Computed values

Task: estimate the r²SCAN+rVV10 result for Mg6GeO8 in Fm-3m, cubic (+0.8% biaxial strain in the (001) plane) (remark: doubtful).
Answer: directionally averaged hole effective mass (harmonic mean) 1.246 m_0

Task: estimate the GGA-PBEsol result for HgGa2S2Se2 in P1.
Answer: directionally averaged hole effective mass (harmonic mean) 0.302 m_0, Hill-averaged shear modulus G_H 21.41 GPa, isotropic Young's modulus in the Voigt–Reuss–Hill (VRH) scheme 54.20 GPa, ν_H 0.266 and v_L (polycrystal) 3.462 km/s

Q: What does r²SCAN give for ordered AlAs0.8Sb0.2 in I-4, tetragonal (+2.25% uniaxial strain along [001])?
A: The directionally averaged hole effective mass (harmonic mean) is 0.260 m_0, the ΔE vs. the undeformed cell is 2.965 meV/atom and the uniaxial stress (tension positive) is 1.798 GPa.

Q: What does GGA-PBEsol give for CdRbCl2Br in P4/mmm, tetragonal?
A: The directionally averaged hole effective mass (harmonic mean) is 0.496 m_0.

Task: estimate the SCAN result for PtSnSe4 in Imma, orthorhombic.
Answer: directionally averaged hole effective mass (harmonic mean) 0.519 m_0

Task: estimate the HLE16 result for ZrAu2K2Te4 in C2, monoclinic (remark: doubtful).
Answer: directionally averaged hole effective mass (harmonic mean) 0.739 m_0

Q: What does SOGGA give for FeLiO3 in R-3, rhombohedral?
A: The directionally averaged hole effective mass (harmonic mean) is 2.679 m_0 and the largest local spin magnetic moment μ_spin is 2.131 Bohr magnetons.

Task: estimate the r²SCAN result for pyrochlore Ta2Ca2O7 (-1% uniaxial strain along [110]).
Answer: directionally averaged hole effective mass (harmonic mean) 1.760 m_0, ΔE vs. the undeformed cell 1.239 meV/atom and uniaxial stress (tension positive) -2.775 GPa

Task: estimate the GGA-PBEsol result for InSbF6 in C2/m, monoclinic (+1.5% uniaxial strain along [100]) (remark: doubtful).
Answer: directionally averaged hole effective mass (harmonic mean) 1.181 m_0

Task: estimate the rev-vdW-DF2 result for BiBr3 in P21/c, monoclinic (+1% uniaxial strain along [010], other dimensions held) (remark: doubtful).
Answer: directionally averaged hole effective mass (harmonic mean) 2.788 m_0

Task: estimate the r²SCAN result for AlCdAgTe3 in Cm, monoclinic (+1.6% biaxial strain in the (001) plane, other dimensions held) (remark: doubtful).
Answer: directionally averaged hole effective mass (harmonic mean) 0.672 m_0

Q: What does vdW-DF-cx give for Sc2In2Al3N7 in Cm (-2.4% uniaxial strain along [010])?
A: The directionally averaged hole effective mass (harmonic mean) is 1.144 m_0.

Task: estimate the r²SCAN+D3(BJ)-ATM result for C6H6N4O2 in P-1 (remark: doubtful).
Answer: directionally averaged hole effective mass (harmonic mean) 4.569 m_0

Q: What does r²SCAN give for InSiO3 in P-31m, trigonal?
A: The directionally averaged hole effective mass (harmonic mean) is 1.026 m_0, the Hill-averaged shear modulus G_H is 59.65 GPa, the isotropic Young's modulus in the Voigt–Reuss–Hill (VRH) scheme is 155.7 GPa, the second-order elastic constant C11 is 255.6 GPa and the second-order elastic constant C12 is 101.7 GPa.

Q: What does r²SCAN-L give for B7NP6 in I-4m2 (-1.5% biaxial strain in the (001) plane)?
A: The directionally averaged hole effective mass (harmonic mean) is 0.309 m_0.

Q: What does r²SCAN give for Hg2Sn4S3Te3 in Pm, monoclinic?
A: The directionally averaged hole effective mass (harmonic mean) is 0.390 m_0.

Task: estimate the GGA-PBEsol result for a two-dimensional crystal of Ge3S4Se2 (on the lattice of Sn3S4Se2).
Answer: directionally averaged hole effective mass (harmonic mean) 0.378 m_0

Q: What does HSE06+D3 give for LiH3NBr in P21, monoclinic (remark: doubtful)?
A: The directionally averaged hole effective mass (harmonic mean) is 1.351 m_0.

Q: What does DFT-LDA give for C4H10Se in P21, monoclinic (at 4 GPa)?
A: The directionally averaged hole effective mass (harmonic mean) is 3.416 m_0.

Q: What does rev-vdW-DF2 give for ZnSnSe2 in P63mc, hexagonal?
A: The directionally averaged hole effective mass (harmonic mean) is 0.366 m_0.

Q: What does GGA-PBEsol give for Bi2CaGeO6 in R3, rhombohedral (remark: doubtful)?
A: The directionally averaged hole effective mass (harmonic mean) is 3.258 m_0.

Task: estimate the DFT-LDA result for ordered GeS0.5Se0.5 in Pmn21, orthorhombic (-0.8% biaxial strain in the (010) plane) (remark: doubtful: it relaxed to a cell whose proportions differ from the given one's by over 8%).
Answer: directionally averaged hole effective mass (harmonic mean) 0.209 m_0, ΔE vs. the undeformed cell 1.266 meV/atom and mean biaxial stress (tension positive) -1.039 GPa

Task: estimate the DFT-LDA result for CoSr2H5 in I4mm, tetragonal.
Answer: directionally averaged hole effective mass (harmonic mean) 1.141 m_0, Hill-averaged shear modulus G_H 32.89 GPa, isotropic Young's modulus in the Voigt–Reuss–Hill (VRH) scheme 81.51 GPa, second-order elastic constant C11 88.21 GPa and second-order elastic constant C12 40.59 GPa

Task: estimate the r²SCAN+D4 result for C14H8N2Se3 in Pca21.
Answer: directionally averaged hole effective mass (harmonic mean) 3.992 m_0